First-principles data

Compound & Space group & Case & Theory & Theoretical energy gap [eV] & lab value \\
\hline
NaInHfF$_{6}$ & P312 & - & HSE & 5.55 & - \\
C$_{8}$H$_{10}$N$_{2}$ & P2$_{1}$/c & at 2 GPa & GW (G0W0@PBEsol) & 8.97 & - \\
Sr3Mg2Ag2Bi4 & P-3m1 & -2.4% biaxial strain in the (0001) plane & HSE & 0.21 & - \\
ScAgIn$_{2}$ & Fm-3m & - & HSE12s & 0.00 & - \\
Ti$_{3}$Al$_{7}$ & C2/m & - & LDA & 0.00 & - \\
c-Zr$_{3}$N$_{4}$ & I-43d & - & LDA & 0.56 & band gap 1.6 eV (cubic Th3P4 type, direct; spectroscopy combined with theory, soft X-ray spectroscopy) \\
Li$_{2}$HgSiSTe$_{3}$ & Cm & - & PBE0-1/3 & 2.69 & - \\
BaGe$_{3}$O$_{4}$ & P-62c & on the lattice of BaSn3O4 & HSE & 3.33 & - \\